a single W adatom on Ru(0001) with Cr in a quarter of its top layer
functional: PBEsol
remark: not checked against measurements; the added element's arrangement is assumed
hopping barrier along the easiest diffusion direction: 0.784 eV

a single Au adatom on Mo(211)
functional: r2SCAN+rVV10
remark: this method missed its lab check on barriers; the slab's magnetism may be an artefact
hopping barrier along the easiest diffusion direction: 0.260 eV